[r2SCAN+rVV10] α-cristobalite SiO₂(101) surface with 4.9 single silanol groups per nm², band of the Si-O stretch of OH bonded to Si (mixed with the motion of the slab's own bonds; bend of OH bonded to Si; 2 modes per cell) at the reacting site before the step O-SiMe3* + GaMe3 → O-GaMe2* + SiMe4 (earlier: SiMe3(NMe2) binds at O-H and loses NMe2 as HNMe2), 1.6 nm² cell (remark: such values missed their lab check in r2SCAN+rVV10): ν̃_harm of the band's lowest-wavenumber component = 952 cm-1, maximum harmonic wavenumber among the band's modes = 979 cm-1
[r2SCAN+rVV10] (0001) surface of β-Si₃N₄ bearing 6.0 NH₂ and 6.0 NH per square nanometer, band of the rock of NH2 bonded to Si (mixed with the Si-N stretch of NH2 bonded to Si; the higher in wavenumber of 2 such; 4 modes per cell) at the reacting site after the step N-H* + MoF6 → N-MoF5* + HF, 1.5 nm² cell (remark: such values missed their lab check in r2SCAN+rVV10; other bonds also changed, which the equation doesn't show; the product may have lower forms): ν̃_harm of the band's lowest-wavenumber component = 877 cm-1, maximum harmonic wavenumber among the band's modes = 907 cm-1
[r2SCAN+rVV10] bare Ru(0001), band of the bend of CH bonded to two C and Ru (mixed with the C-C stretch of CH bonded to two C and Ru; the 4th highest in wavenumber of 7 such; 6 modes per cell) at the reacting site after the step RuCp2 → Ru(C5H5)* + C5H5*, 1.0 nm² cell (remark: such values missed their lab check in r2SCAN+rVV10; the product may have lower forms): ν̃_harm of the band's lowest-wavenumber component = 1010 cm-1, maximum harmonic wavenumber among the band's modes = 1068 cm-1
[r2SCAN+rVV10] Ir(111) (clean), band of the symmetric Ir-N stretch of NH2 bonded to two Ir (2 modes per cell) at the reacting site after the step N2H4 → NH2* + NH2* (N2H4 dissociates at its N-N bond), 1.0 nm² cell (remark: such values missed their lab check in r2SCAN+rVV10; the product may have lower forms): ν̃_harm of the band's lowest-wavenumber component = 532 cm-1, maximum harmonic wavenumber among the band's modes = 555 cm-1